ferroelectric lithium tantalate, chlorine interstitial (Cl_i) / HSE06 (remark: a lower state may be missing; the host's gap is unsure; the guest may have taken a host atom's site; this method missed its lab check) / (+/3+) charge transition level above the VBM: 1.91 eV / (+/3+) charge transition level below the CBM: 3.58 eV / (-/+) charge transition level above the VBM: 2.72 eV / (-/+) charge transition level below the CBM: 2.77 eV
B-tantala, manganese replacing tantalum (MnTa) / HSE06 (remark: less sure for a partly filled d or f shell; the host's gap is unsure; this method missed its lab check) / (0/+) charge transition level above the VBM: 0.86 eV / donor ionization energy (0/+): 3.90 eV / acceptor ionization energy (-/0): 1.19 eV / (-/0) charge transition level below the CBM: 3.57 eV / (2-/-) charge transition level above the VBM: 2.39 eV / (2-/-) charge transition level below the CBM: 2.37 eV
N2 at an tellurium site in freestanding monolayer 2H-MoTe2 / rev-vdW-DF2 (remark: such values missed their lab check) / (+/2+) charge transition level above the VBM: -0.26 eV / (+/2+) charge transition level below the CBM: 1.36 eV / absolute (+2/+1) transition level (vacuum level = 0): -5.34 eV / (0/+) charge transition level above the VBM: 0.32 eV / donor ionization energy (0/+): 0.79 eV / absolute (+1/0) transition level (vacuum level = 0): -4.76 eV
zinc-blende AlP (space group F-43m), interstitial Si / r²SCAN with HSE06 band edges (remark: a lower state may be missing; a charge may not be stable) / (+/2+) charge transition level above the VBM: 1.41 eV / (+/2+) charge transition level below the CBM: 0.87 eV / (0/+) charge transition level above the VBM: 1.60 eV / donor ionization energy (0/+): 0.68 eV
cubic BN (boron nitride) (space group F-43m, cubic), tungsten replacing boron (WB) / HSE06 (remark: spin-orbit coupling matters here, and is left out; less sure for a partly filled d or f shell; the host's gap may be too narrow) / (+/2+) charge transition level above the VBM: 1.21 eV / (+/2+) charge transition level below the CBM: 4.58 eV / (0/+) charge transition level above the VBM: 4.20 eV / donor ionization energy (0/+): 1.59 eV / acceptor ionization energy (-/0): 5.64 eV / (-/0) charge transition level below the CBM: 0.15 eV
interstitial Mo atom in porous organosilicate glass (SiCOH) with two methyls per three Si atoms, lowest-energy site per supercell, averaged over supercells / r²SCAN+rVV10 on r²SCAN geometries (remark: not checked against measurements; the glass is a bond-switching model) / (+/2+) charge transition level above the VBM: 1.60 eV / (0/+) charge transition level above the VBM: 3.46 eV
corundum (aluminum oxide), hydrogen interstitial (H_i), net magnetization 0 μB (q = +1), 1 μB (q = 0) / HSE06 (remark: one charge is never the lowest (negative U)) / (0/+) charge transition level above the VBM: 6.07 eV / donor ionization energy (0/+): 2.04 eV
MgO (magnesium oxide), rhenium replacing magnesium (ReMg) / r²SCAN with HSE06 band edges (remark: spin-orbit coupling matters here, and is left out; less sure for a partly filled d or f shell; the host's gap may be too narrow) / (+/2+) charge transition level above the VBM: 3.61 eV / (+/2+) charge transition level below the CBM: 2.93 eV / (0/+) charge transition level above the VBM: 4.59 eV / donor ionization energy (0/+): 1.95 eV / acceptor ionization energy (-/0): 5.51 eV / (-/0) charge transition level below the CBM: 1.02 eV
GaN (gallium nitride), pair made of phosphorus replacing nitrogen and a vacancy on the nitrogen sublattice (PN–VN), lowest-energy structure taken separately for each charge / DD-r²SCAN (remark: not checked against measurements) / acceptor ionization energy (-/0): 3.17 eV / pressure dependence of the (0/-1) level above EV, d(ET − EV)/dP: 5 meV/GPa / shift per unit pressure of the (0/-1) trap depth measured from the conduction band edge, EC − ET: 33 meV/GPa
rhombohedral BaTiO3 (space group R3m), Cu on Ba's site / HSE06 (remark: less sure for a partly filled d or f shell; the host's gap is unsure; this method missed its lab check) / (0/+) charge transition level above the VBM: 1.36 eV / donor ionization energy (0/+): 2.93 eV / acceptor ionization energy (-/0): 2.68 eV / (-/0) charge transition level below the CBM: 1.61 eV
rutile germania (space group P42/mnm, tetragonal), boron replacing germanium (BGe) / DD-RSH-CAM (remark: the host's gap may be too wide; this method missed its lab check) / (2+/3+) charge transition level above the VBM: 1.48 eV / (2+/3+) charge transition level below the CBM: 3.75 eV / acceptor ionization energy (-/0): 2.20 eV / (-/0) charge transition level below the CBM: 3.04 eV
nitrogen adatom on a free-standing trigonal-prismatic (2H) MoSe2 monolayer / r²SCAN+rVV10 + spin-orbit coupling (remark: the same atoms are lower as another defect; such values missed their lab check) / (0/+) charge transition level above the VBM: -0.10 eV / donor ionization energy (0/+): 1.57 eV / absolute (+1/0) transition level (vacuum level = 0): -5.58 eV / acceptor ionization energy (-/0): 1.25 eV / (-/0) charge transition level below the CBM: 0.21 eV / absolute (0/-1) transition level (vacuum level = 0): -4.23 eV
4H-silicon carbide (space group P63mc, hexagonal), tungsten replacing silicon (WSi), lowest-energy structure taken separately for each charge / HSE06 (remark: not checked against measurements) / (+/2+) charge transition level above the VBM: 1.02 eV / pressure dependence of the (+2/+1) level above EV, d(ET − EV)/dP: 6 meV/GPa / shift per unit pressure of the (+2/+1) trap depth measured from the conduction band edge, EC − ET: -4 meV/GPa
hafnon (hafnium silicate), fluorine replacing oxygen (FO), lowest-energy structure taken separately for each charge / HSE06 (remark: a doubtful state; not checked against measurements) / (-/+) charge transition level above the VBM: 5.50 eV / pressure dependence of the (+1/-1) level above EV, d(ET − EV)/dP: 12 meV/GPa / shift per unit pressure of the (+1/-1) trap depth measured from the conduction band edge, EC − ET: 13 meV/GPa
beta-Si3N4 (space group P63/m), interstitial Au / DD-RSH-CAM (remark: a lower state may be missing; spin-orbit coupling matters here, and is left out; less sure for a partly filled d or f shell; a charge may not be stable; the carriers may be the host's own; this method missed its lab check) / (+/2+) charge transition level above the VBM: 0.07 eV / (+/2+) charge transition level below the CBM: 6.82 eV
beta-gallium(III) oxide (space group C2/m, monoclinic), copper replacing gallium (CuGa), Ga site with O coordination number 6 and average bond distance 2.00 Å, supercell moment 3 μB for charge +1, 2 μB for charge 0 / DD-r²SCAN / (0/+) charge transition level above the VBM: 0.99 eV / donor ionization energy (0/+): 4.55 eV
hexagonal cadmium selenide, phosphorus replacing selenium (PSe) / DD-RSH-CAM (remark: spin-orbit coupling matters here, and is left out; a lower state may be missing; a charge may not be stable; this method missed its lab check) / (0/+) charge transition level above the VBM: 0.57 eV / donor ionization energy (0/+): 1.54 eV / acceptor ionization energy (-/0): 0.75 eV / (-/0) charge transition level below the CBM: 1.35 eV [experiment: CdSe (P63mc): defect level above the valence band 120 meV (for P, acceptor)]
GaP (gallium phosphide), copper interstitial (Cu_i) / HSE06 (remark: a lower state may be missing; a less sure level; may be too deep; less sure for a partly filled d or f shell; this method missed its lab check) / (0/+) charge transition level above the VBM: 2.10 eV / donor ionization energy (0/+): 0.16 eV
monoclinic As2Se3 (arsenic selenide) (space group C2/m, monoclinic), silicon interstitial (Si_i) / HSE06 (remark: a charge may not be stable; a lower state may be missing; this method missed its lab check) / (2+/4+) charge transition level above the VBM: 0.09 eV / (2+/4+) charge transition level below the CBM: 0.94 eV
an extra Ba atom in hydrogenated amorphous silicon carbonitride (SiCN:H) with 39% H, mean over cells' lowest sites / r2SCAN (remark: not checked against measurements; the glass is a bond-switching model) / (0/2+) charge transition level above the VBM: 1.56 eV
monoclinic B4C (boron carbide) (space group Cm, monoclinic), tin replacing carbon (SnC), lattice site of multiplicity 2 and Wyckoff letter a, bonded to 6 B, bond lengths averaging 1.74 Å / HSE06 (remark: a charge may not be stable; the host's gap may be too narrow) / (0/+) charge transition level above the VBM: 0.11 eV / donor ionization energy (0/+): 3.68 eV / (2-/0) charge transition level above the VBM: 3.54 eV / (2-/0) charge transition level below the CBM: 0.26 eV
rutile tin dioxide, gold interstitial (Au_i) / G₀W₀@r²SCAN + r²SCAN relaxation energies (remark: a lower state may be missing; spin-orbit coupling matters here, and is left out; less sure for a partly filled d or f shell; a charge may not be stable; an unsure finite-size correction; the carriers may be the host's own; the host's gap may be too narrow; not converged with the cell's size; not checked against measurements) / (3+/4+) charge transition level above the VBM: -0.28 eV
m-hafnia, lithium interstitial (Li_i) / HSE06 (remark: a lower state may be missing; the carriers may be the host's own; the host's gap may be too narrow; this method missed its lab check) / (0/+) charge transition level above the VBM: 5.43 eV / donor ionization energy (0/+): 0.25 eV
S replacing one Ge atom in isolated 1L puckered GeS / r²SCAN+rVV10 (remark: an unsure charge correction; such values missed their lab check) / (+/2+) charge transition level above the VBM: -0.37 eV / (+/2+) charge transition level below the CBM: 2.35 eV / absolute (+2/+1) transition level (vacuum level = 0): -5.70 eV